Compound	Space group	Case	Method	Remark	Electronic DOS in a window of about ±0.4 eV centered on the Fermi energy [states/eV per atom]
thallium monotelluride (TlTe)	C2/c, no. 15	Pb dopant on a Tl site (Pb_Tl), 1 in 16	r²SCAN	doubtful	0.176